{"formula": "RuOF4* dissociation to RuF4* + O* at the (0001) surface of ruthenium", "xc": "rev-vdW-DF2", "remark": "this method puts whole depositions too far uphill", "reaction energy (each species adsorbed separately) [eV]": -0.75}
{"formula": "amorphous In-Ga-Zn oxide (In:Ga:Zn = 2:1:1)", "case": "O atom (bonded to 3 In; 3.20 Å from the defect) at an O vacancy holding one H (charge +1; as H on metal; the missing O was bonded to 3 In and 1 Zn; nearest metals Zn at 1.9 Å, In at 2.1 Å, In at 2.5 Å, In at 2.6 Å and Zn at 3.5 Å)", "xc": "r2SCAN", "remark": "such values missed their lab check; a learned potential made the glass", "quadrupole coupling C_Q of ¹⁷O [MHz]": 5.32, "field-gradient asymmetry η": 0.46}
{"formula": "Si-terminated tetragonal WSi2(112) with one W atom 1.2 Å below the surface replaced by C", "case": "C relaxes off the site", "xc": "r2SCAN+rVV10 on rescaled rev-vdW-DF2 geometries", "remark": "the same calculation in rev-vdW-DF2 missed its lab check on pure metals; a host atom moved far off its site; metastable, as a structure with a displaced host atom lies lower; reference state: metastable, as a structure with a displaced host atom lies lower", "segregation energy (from the like site 5.1 Å deep, negative if this site is favored) [eV]": -1.79}
{"formula": "Si(001)-(2×1) with spectator H adatoms and a single Ge atom buried directly below the reaction site", "case": "reaction Si2H6(g) → SiH3* + SiH3* (dissociative adsorption) at the two atoms of one dimer (bare Si and bare Si), 2.36 nm² cell", "xc": "transition-state theory on r2SCAN+rVV10", "remark": "this method missed its lab check on barriers", "log10 of the rate of crossing the barrier in s⁻¹ (from the gas at 1 Torr, per free site, 400 °C)": 0.9, "log10 of the rate of crossing the barrier in s⁻¹ (from the gas at 1 Torr, per free site, 600 °C)": 1.1, "log10 of the rate of crossing the barrier in s⁻¹ (from the gas at 1 Torr, per free site, 800 °C)": 1.3, "log10 of the rate of crossing the barrier in s⁻¹ (from the gas at 1 Torr, per free site, 1000 °C)": 1.4, "log10 of the rate constant of crossing the barrier in s⁻¹ (from the adsorbed state, 400 °C)": 8.7, "log10 of the rate constant of crossing the barrier in s⁻¹ (from the adsorbed state, 600 °C)": 9.6}
{"formula": "tetragonal PbTiO3", "sg": "P4mm", "case": "interstitial C", "xc": "r2SCAN", "distance from the C atom to its nearest neighbour, O (charge +4) [Å]": 1.28, "distance from the C atom to its nearest neighbour, O (charge +2) [Å]": 1.30, "distance from the C atom to its nearest neighbour, O (charge 0) [Å]": 1.27, "distance from the C atom to its nearest neighbour, O (charge -1) [Å]": 1.34, "distance from the C atom to its nearest neighbour, O (charge -2) [Å]": 1.40}
{"formula": "gaseous CF", "case": "name: carbon monofluoride", "xc": "ωB97M-V//ωB97X-D3(BJ)", "C 2p share of the extra electron's orbital in the relaxed anion [%]": 89, "F 2p share of the extra electron's orbital in the relaxed anion [%]": 10, "root-mean-square radius of the extra electron's orbital in the relaxed anion [Å]": 1.4}
{"formula": "loss of one F atom from adsorbed SiH2F to the surface, forming SiH2* and F*, on Si-terminated NbSi2(10-12)", "xc": "harmonic transition-state theory on optB88-vdW//rev-vdW-DF2", "remark": "the same calculation in rev-vdW-DF2 missed its lab check on barriers; the surface itself rearranges", "log10 of the forward rate constant in s⁻¹ (200 °C)": 9.2, "log10 of the forward rate constant in s⁻¹ (300 °C)": 9.8, "log10 of the forward rate constant in s⁻¹ (400 °C)": 10.2, "log10 of the backward rate constant in s⁻¹ (300 °C, per site at unit coverages)": 9.7}
{"formula": "a free-standing (101) film of 6 cation layers cut from polar orthorhombic (Pca21) HfO2", "case": "polar axis c, with 1 × (F⁻ added on the positive face and O replaced by F on the negative face) per 36 Å² cell", "xc": "r2SCAN+rVV10", "remark": "not checked against measurements", "polar displacement in the film's middle as a share of the bulk's (along the bulk's direction) [%]": 103, "polar displacement of the cations relative to the anions in the film's middle (in-plane magnitude) [Å]": 0.193, "polar displacement of the cations relative to the anions in the film's middle (toward the positive face) [Å]": 0.224}
{"formula": "N on O's site in amorphous Ga-Zn oxide (Ga:Zn = 2:1)", "case": "at an O site originally bonded to Ga at 1.94 Å, Zn at 1.97 Å, Zn at 1.98 Å, Ga at 2.13 Å", "xc": "HSE06", "remark": "a learned potential made the glass; not checked against measurements, and a related check on crystals missed; a single hole may be bound too weakly; one site in one model", "effective correlation energy U [eV]": -0.34}
{"formula": "HZO (HfZrO4)", "sg": "Pc, No. 7", "case": "Mg on the Hf site (Mg_Hf), net spin 1 μB at charge -1 and 0 μB at charge -2", "xc": "HSE06", "remark": "one charge is never the lowest (negative U); such energies were too low in their lab check", "vertical emission energy if radiative (electron capture at charge -1) [eV]": 3.11}
{"formula": "amorphous Si3N4 with 4.3 NH2 and 4.3 NH per nm²", "case": "reaction NH2* + aniline → NHPh* + NH3 (surface group's replacement), 1.16 nm² cell", "xc": "HSE06-D3(BJ)//r2SCAN+rVV10", "remark": "one patch of a glass that a learned potential made", "calculated gap of the thin slab with its surface states (before the step) [eV]": 4.34, "highest occupied level of the slab (before the step, relative to vacuum) [eV]": -5.18, "lowest unoccupied level of the slab (before the step, relative to vacuum) [eV]": -0.83}
{"formula": "Si-O bond breaking by H3PO4 (aqueous, SiO_xN_y cluster model Si(NH2)3-OSiH3)", "case": "3 further explicit waters, etchant at 1 mol/L, an alternative to the lowest path found, associative path", "xc": "ωB97M-V/SMD//B3LYP-D4", "remark": "this method missed its lab check", "Gibbs energy barrier at 25 °C (largest rise from the reactants or any minimum reached first) [kJ/mol]": 116.5}
{"formula": "wurtzite-structure AlN containing 8.33 at.% magnesium and 8.33 at.% zirconium relative to total cations", "case": "stress-free, one quasi-random Al40Mg4Zr4N48 cell", "xc": "LDA", "static permittivity perpendicular to c (at fixed strain)": 8.95, "static permittivity along c (at fixed strain)": 11.68}
{"formula": "bare (110)-oriented tungsten surface", "case": "surface W atom (bonded to H and 10 W, and to Cl of the adsorbate; level with the adsorbate-free surface's top heavy atom) beside reacted HCl (split into Cl (on W) and H (on W)), coverage 0.88 per nm²", "xc": "r2SCAN+rVV10", "remark": "other products may be lower", "bond length W-H [Å]": 2.03, "shortest bond length W-W [Å]": 2.71, "longest bond length W-W [Å]": 3.18, "bond length W-Cl (to the adsorbate) [Å]": 2.59}
{"formula": "loss of one Cl atom from adsorbed SiCl2F to the surface, forming SiClF* and Cl*, on Si-terminated Mo3Si(110)", "xc": "harmonic transition-state theory on r2SCAN+rVV10//rev-vdW-DF2", "remark": "the same calculation in rev-vdW-DF2 missed its lab check on barriers", "log10 of the forward rate constant in s⁻¹ (200 °C)": 8.3, "log10 of the forward rate constant in s⁻¹ (300 °C)": 9.2, "log10 of the forward rate constant in s⁻¹ (400 °C)": 9.8, "log10 of the backward rate constant in s⁻¹ (300 °C, per site at unit coverages)": 10.8}
{"formula": "Mo(110)-(2×1)-O (0.5 ML, threefold hollow sites) after adsorption of 10.7 F atoms/nm²", "case": "1.12 nm² cell", "xc": "r2SCAN+rVV10", "remark": "a rebuilt layer, which a real surface needn't reach; from a provisional projection", "mean ICOHP of the intact back bonds to Mo, O before the modification (surface Mo bonded to 1 F of the added atoms) [eV]": -2.41, "mean ICOHP of the intact back bonds to Mo, O after the modification (surface Mo bonded to 1 F of the added atoms) [eV]": -2.30}
{"formula": "amorphous ternary oxide containing indium and zinc in a mole ratio of 1 to 3", "case": "H atom (neighbours Zn at 1.74 Å (which has 5 O), Zn at 1.84 Å (4 O); nearest O at 2.30 and 2.35 Å) with the most spin in its sphere at interstitial H (charge 0; as H on metal; nearest metals Zn at 1.7 Å, Zn at 1.8 Å, Zn at 2.8 Å, Zn at 2.9 Å and In at 2.9 Å)", "xc": "HSE06 on r2SCAN geometries", "remark": "a learned potential made the glass; the structure isn't a minimum in HSE06; this form is never the stable one in HSE06", "net s spin on the atom (in its PAW sphere) [electrons]": 0.229}
{"formula": "Σ43 (335)[1-10] symmetric tilt grain boundary in rock-salt HfN", "xc": "PBEsol", "remark": "not checked against measurements", "grain boundary energy [J/m²]": 2.326}
{"formula": "Si2ON2", "sg": "Cmc21", "case": "Au on Si's site", "xc": "DD-RSH-CAM", "distance from the Au atom to its nearest neighbour, O (charge -1) [Å]": 1.95, "displacement of the Au atom from the lattice site (charge -1) [Å]": 0.49, "distance from the Au atom to its nearest neighbour, O (charge -2) [Å]": 1.98, "displacement of the Au atom from the lattice site (charge -2) [Å]": 0.59, "distance from the Au atom to its nearest neighbour, O (charge -3) [Å]": 1.98, "displacement of the Au atom from the lattice site (charge -3) [Å]": 0.89}
{"formula": "clean GaN(0001) with N adatoms, strained by +3.0% in its plane", "case": "reaction 2 N (adatoms) → N2(g) (desorption of a group V dimer) at two adatoms in neighbouring hollows (bare N and bare N), not counting the cost of moving one adatom there from the 2×2 pattern, 1.11 nm² cell", "xc": "transition-state theory on RPBE//r2SCAN+rVV10", "remark": "not checked against measurements; a spin crossing wasn't calculated; the surface rearranged as it relaxed", "log10 of the rate constant of crossing the barrier in s⁻¹ (700 °C)": 1.2, "log10 of the rate constant of crossing the barrier in s⁻¹ (900 °C)": 3.4, "log10 of the rate constant of crossing the barrier in s⁻¹ (1100 °C)": 4.9}
{"formula": "e + ZnHCl → H + ZnCl+ + 2e (dissociative ionization, gas phase)", "xc": "CCSD(T)//ωB97X-D3(BJ)", "remark": "not checked against measurements", "thermochemical threshold energy at 0 K [eV]": 12.30}
{"formula": "an O vacancy near the interface of SiO2 on Si0.75Ge0.25(110) strained to Si", "case": "0.6 Å into the amorphous SiO2 from interface 2, at a site bonded to 2 Si", "xc": "HSE06", "remark": "one site in one model; this method missed its lab check", "isotropic Si-29 hyperfine coupling of the atom with the most spin (charge state +1) [MHz]": -236.4}
{"formula": "a-SiOCN containing 11 at.% H (Si40O40N18C10H14 cell)", "case": "one HCl molecule", "xc": "r2SCAN on r2SCAN+rVV10 geometries", "remark": "not checked against measurements; the glass is a bond-switching model; for the intact gas, which may also react with the glass", "solution energy at the lowest site (from the free gas, negative if bound, median over 5 cells) [eV]": -0.30}
{"formula": "NbPt3", "sg": "P21/m", "case": "r2SCAN structure, axes a < b < c", "xc": "r2SCAN + SOC + Boltzmann transport with a constant mean free path", "remark": "the same calculation in r2SCAN missed its lab check; the mean Hall coefficient's sign depends on the scattering that is assumed; so anisotropic that a polycrystal's value can lie far from the mean", "ordinary weak-field Hall coefficient at 295 K (negative if electron-like) (averaged over directions) [×10⁻¹⁰ m³/C]": -4.57}